Simulation summary

| Crystal | System | Method | Remark | Result |
|---|---|---|---|---|
| amorphous In-Ga oxide (In:Ga = 1:1) | O atom (of those within 4 Å) whose 1s level changes most at interstitial H (charge -1) | HSE06 on r2SCAN geometries | such values missed their lab check; a learned potential made the glass; some sites include a lasting rearrangement of the glass; most sites probably have a lower form | mean absolute nuclear quadrupole coupling constant C_Q of oxygen-17 across 32 sites 4.28 MHz; minimum magnitude of the ¹⁷O quadrupolar coupling constant C_Q over 32 sites 1.73 MHz; greatest magnitude of C_Q = e²qQ/h for ¹⁷O among 32 sites 6.09 MHz; standard deviation (1σ) of the magnitude of the ¹⁷O quadrupolar coupling constant C_Q over 32 sites 1.21 MHz; mean abs(C_Q) of ¹⁷O over 3 sites coordinated by 3 Ga 5.09 MHz; site-averaged magnitude of C_Q for ¹⁷O coordinated to 2 In and 1 Ga (7 sites) 4.42 MHz |
| InGaZnO₄ (amorphous, quench rate = 3 K/ps) | hydroxyl's O at interstitial H (charge +1) | HSE06 on r2SCAN geometries | such values missed their lab check; a learned potential made the glass; some sites include a lasting rearrangement of the glass | mean absolute nuclear quadrupole coupling constant C_Q of oxygen-17 across 33 sites 5.42 MHz; minimum magnitude of the ¹⁷O quadrupolar coupling constant C_Q over 33 sites 2.72 MHz; greatest magnitude of C_Q = e²qQ/h for ¹⁷O among 33 sites 7.55 MHz; standard deviation (1σ) of the magnitude of the ¹⁷O quadrupolar coupling constant C_Q over 33 sites 1.16 MHz; mean abs(C_Q) of ¹⁷O over 3 sites coordinated by 2 In 6.04 MHz; site-averaged magnitude of C_Q for ¹⁷O coordinated to 2 In and 1 Zn (5 sites) 5.62 MHz |
| amorphous In-Ga mixed oxide with a molar In-to-Ga ratio of 2:1 | O atom (of those within 4 Å) whose 1s level changes most at an O vacancy (charge 0) | LAK on r2SCAN geometries | such values missed their lab check; a learned potential made the glass; some sites may ionize in a larger cell; some sites aren't minima in HSE06; some sites include a lasting rearrangement of the glass | site-averaged magnitude of C_Q for ¹⁷O coordinated to 3 In and 1 Ga (8 sites) 2.58 MHz; mean abs(C_Q) of ¹⁷O over 3 sites coordinated by 4 In 3.03 MHz; site-averaged magnitude of C_Q for ¹⁷O coordinated to 1 In and 2 Ga (5 sites) 4.05 MHz |